At the DFT-HSE06 level, the neutral Ni(Cu) defect (4-fold site) in Cu2NiSiO5 in C2/m (36-atom cell) (remark: doubtful) shows a theoretical widest band gap in the vicinity of the Fermi level of 3.014 eV, a theoretical ε(lowest unoccupied) − ε(highest occupied) of 3.014 eV, a total spin moment ms of the cell of 13 Bohr magnetons and a highest spin magnetic moment among all atomic sites of 1.735 Bohr magnetons.
At the DFT-r2SCAN level, the neutral In(Al) defect in ordered In0.25Ga0.5Al0.25Sb in P-4m2 (32-atom cell) shows an average nearest-neighbor outward relaxation at the defect site of 0.114 Å and a largest displacement magnitude among host-lattice atoms of 0.115 Å.
According to DFT-r2SCAN, the (11-20) surface of VGaO2 in R-3m (6.9 Å film) has a surface energy per unit area of 1.26 J m-2.
At the GAM level, Ru substituting for Fe (next to 6 Fe and 2 Mn) in MnFe4Co2 in Fmm2 (25% Ru) shows an electronic DOS in a window of about ±0.4 eV centered on the Fermi energy of 1.004 states/eV per atom, a spin polarization ratio near the Fermi energy of -35.36 %, a total spin moment ms of the cell of 14.15 Bohr magnetons and a highest spin magnetic moment among all atomic sites of 2.792 Bohr magnetons.
At the MACE-MPA-0 (machine-learned potential) level, the Ti(Nb) defect in TaNb2Mo3 in P4/mmm (1 in 8) shows a substitution energy E_sub of 0.13 eV.
At the r²SCAN+rVV10 level, the neutral C(i) defect in Zr2MnPt9 in P4/mmm (24-atom cell) shows an electronic DOS in a window of about ±0.4 eV centered on the Fermi energy of 0.328 states/eV per atom, a spin polarization ratio near the Fermi energy of 5.01 %, a total spin moment ms of the cell of 8.822 Bohr magnetons and a highest spin magnetic moment among all atomic sites of 4.366 Bohr magnetons.
At the DFT-PBEsol level, In2Ag4BiSb in Amm2 shows a cell volume per atom of 21.8 Å³/atom.
According to TASK, VCoSi in Pnma has an electronic DOS in a window of about ±0.4 eV centered on the Fermi energy of 0.570 states/eV per atom.
At the DFT-HSE06 level, L12 NbRu3 in Pm-3m shows an electronic DOS in a window of about ±0.4 eV centered on the Fermi energy of 0.868 states/eV per atom.
At the PET-MAD-S 1.6 (machine-learned potential) level, S substituting for B in Cr2B in I4/mcm (1 in 8) shows a substitution energy E_sub of 0.98 eV.
At the vdW-DF-C09 level, the neutral V(Si) defect (site 8 of 10) in ordered Ge0.5Si6.5C in Cm (32-atom cell, from the pure elements) (remark: doubtful: it includes the strain energy of another functional's geometry) shows an energy of formation of 1.73 eV.
At the vdW-DF level, PdNi3Se6 in R3 shows an electronic DOS in a window of about ±0.4 eV centered on the Fermi energy of 0.592 states/eV per atom.
At the DFT-HSE06 level, a nanosheet of ordered MoSe1.5Te0.5 (remark: doubtful) shows an electron affinity of 4.07 eV.
According to DFT (LDA), the (110) surface of Sc6S5 in C2/m (10.3 Å film) (remark: doubtful: it includes the strain energy of another functional's geometry) has a surface energy per unit area of 1.43 J m-2.
According to r²SCAN+SOC, La substituting for Sc in Sc3Ir2Ga3 in P31m (1 in 9) (remark: doubtful: it includes the strain energy of another functional's geometry) has a substitution energy E_sub of 0.18 eV.
At the DFT-PBEsol level, Cu substituting for Ni in MnNiZn6 in P4/mmm (1 in 4) shows an electronic DOS in a window of about ±0.4 eV centered on the Fermi energy of 0.386 states/eV per atom, a spin polarization ratio near the Fermi energy of -12.21 % and a highest spin magnetic moment among all atomic sites of 2.928 Bohr magnetons.